Calculated properties

formula, space group, theory, result
cubic KNaCaSn, F-43m, r²SCAN, ΔEf -0.36 eV per atom
cubic V2RuGa, F-43m, r²SCAN, ΔEf -0.41 eV per atom
orthorhombic Ag2Te3, Immm, HSE06, calculated band gap in the presence of spin-orbit coupling 0.00 eV
hexagonal BaGa2Sn3, P6/mmm, r²SCAN, Ba 5p electron count per atom (filled states) 6.0; centroid of the occupied Ba 5p PDOS (EF = 0) -14.56 eV; Ga 4s electron count per atom (filled states) 1.5; centroid of the occupied Ga 4s PDOS (EF = 0) -5.44 eV; Ga 4p electron count per atom (filled states) 2.0; centroid of the occupied Ga 4p PDOS (EF = 0) -3.75 eV
tetragonal Sr8Rh3TaO16, I-4, r²SCAN, shortest Ta–O distance 1.93 Å; shortest Rh–O distance 1.97 Å; shortest Sr–O distance 2.43 Å
orthorhombic CsZnPdF6, Imma, r²SCAN shifted to the HSE06 gap, long-wavelength limit of the optical refractive index n∞ 1.72; clamped-ion dielectric permittivity ε(∞) 2.95; 589 nm refractive index 1.81; birefringence in the long-wavelength limit 0.184; Δn at 589 nm 0.328; direct absorption edge (α = 1 μm⁻¹) 2.75 eV
Sn2TaNbS4, P-6m2, r²SCAN, unscreened free-carrier plasma energy ħω_p 4.21 eV; lowest bare plasma energy over all polarisations 1.23 eV; lowest plasmon excitation energy 20.29 eV; solar absorptivity of the opaque material 49 %; T_lum (film thickness 10 nm) 46 %; spectral width of the indefinite-permittivity range 0.56 eV
cubic RbPuO3, Pm-3m, r²SCAN+U, calculated minimum vertical gap between the valence and conduction bands 1.66 eV; calculated band gap in the presence of spin-orbit coupling 1.43 eV
monoclinic cesium trichlorochromate(II), C2/c, r²SCAN+U+rVV10 shifted to the HSE06 gap, long-wavelength limit of the optical refractive index n∞ 1.73; clamped-ion dielectric permittivity ε(∞) 3.01; 589 nm refractive index 1.76; birefringence in the long-wavelength limit 0.037; Δn at 589 nm 0.039; Abbe coefficient 40
monoclinic Pt3Cu4Au2, C2/m, r²SCAN, resistivity–mean free path product along the worst axis 16.1 ×10⁻¹⁶ Ω m²
orthorhombic HfNbAs, Pnma, r²SCAN, total DOS at the Fermi energy calculated with SOC 0.45 per eV per atom
rhombohedral SrIr3, R-3m, r²SCAN, Ir–Ir nearest-neighbor distance 2.56 Å; shortest Sr–Ir distance 3.14 Å
orthorhombic SrMgAuZn2, Imm2, r²SCAN, spectral width of the indefinite-permittivity range 0.00 eV; average interband contribution to Im(ε) in the 800–2500 nm range 36
Ba3Sr12In, P4/mmm, r²SCAN, magnetic moment 0.00 Bohr magnetons per atom
monoclinic C19H11NO2, Pc, r²SCAN+rVV10, shortest C–H distance 1.08 Å; shortest C–N distance 1.16 Å; shortest C–O distance 1.36 Å; C–C nearest-neighbor distance 1.37 Å
Ag2CuTeSe4, I-4, r²SCAN+rVV10, DOS at EF 0.55 per eV per atom
monoclinic Tl3Nd2PmSe6, C2/m, r²SCAN+rVV10, "electron density-of-states effective mass 2.4 mₑ; effective DOS Nc (T = 300 K) 9.6e+19 per cm³; gap to the next-higher conduction band 0.25 eV; effective mass (holes) 0.29 mₑ; m*_DOS,h 0.29 mₑ; valence-band effective DOS at 300 K 3.9e+18 per cm³"
tetragonal La4Pd3Te8, P-4m2, r²SCAN+rVV10, DOS at EF 0.14 per eV per atom
trigonal TlRhMo2O8, P-3m1, r²SCAN, ΔEf -1.72 eV per atom
Y2Mg7, R-3m, r²SCAN, volume scaling exponent of the magnetic moment 1.29; bulk modulus B 42.1 GPa
Hf3Ru, Immm, r²SCAN, mean Bader charge on hafnium atoms 0.72 e; mean Bader charge on ruthenium atoms -2.15 e
orthorhombic Mn5NiPd6, Immm, r²SCAN, "ωp 3.29 eV; root-mean-square Fermi velocity 4.04 ×10⁵ m/s; ρ0 × λ 20.3 ×10⁻¹⁶ Ω m²; minimum plasma frequency 2.91 eV; ωp,max 3.53 eV; resistivity–mean free path product along the best axis 16.0 ×10⁻¹⁶ Ω m²"
orthorhombic Cs2LiGaBi2, Ibam, r²SCAN+rVV10, "electron density-of-states effective mass 1.9 mₑ; effective DOS Nc (T = 300 K) 6.5e+19 per cm³; gap to the next-higher conduction band 0.00 eV; effective mass (holes) 0.54 mₑ; m*_DOS,h 0.77 mₑ; valence-band effective DOS at 300 K 1.7e+19 per cm³"
orthorhombic Pa2NHTe2, Ibam, r²SCAN, magnetic moment 0.33 Bohr magnetons per atom
rhombohedral Cs4MnF6, R-3c, HSE06, highest Mn on-site moment magnitude within atom-centered spheres 4.30 μB
orthorhombic RhGa2, Pnma, r²SCAN, absorption cross section per unit volume of a small sphere in water from 400 to 700 nm 11 μm²/μm³; absorption cross section per unit volume of a small sphere in water from 700 to 1350 nm 4.6 μm²/μm³
Rb2CaThO4, P2/m, HSE06, calculated bandgap 4.59 eV
C17H16O4S2, C2/c, r²SCAN+rVV10, S 3p electron count per atom (filled states) 1.7; occupied S 3p band centre relative to the VBM -7.15 eV
hexagonal Bi2Nb3S6, P6_3/mcm, r²SCAN, Vzz at the Bi nucleus 80.7 ×10²¹ V/m²; asymmetry parameter of the electric field gradient at Bi 0.00; magnitude of the Bi quadrupole coupling constant 823 MHz; highest nuclear quadrupole resonance frequency of bismuth 137 MHz; Vzz at the Nb nucleus -5.20 ×10²¹ V/m²; asymmetry parameter of the electric field gradient at Nb 0.26
monoclinic Tl5Nb2Cl12, C2/m, r²SCAN+rVV10, ΔEf -1.35 eV per atom
Ca2IrZnN, P4/mmm, r²SCAN, imaginary part of the interband dielectric function at 0.5 eV 55; imaginary part of the interband dielectric function at 0.75 eV 48; imaginary part of the interband dielectric function at 1 eV 26; imaginary part of the interband dielectric function at 1.25 eV 23; imaginary part of the interband dielectric function at 1.5 eV 19; imaginary part of the interband dielectric function at 2 eV 11
orthorhombic CaRhBi3, Amm2, r²SCAN+rVV10, Re(ε) at 633 nm -6.8; imaginary relative permittivity (2nk) at 633 nm 22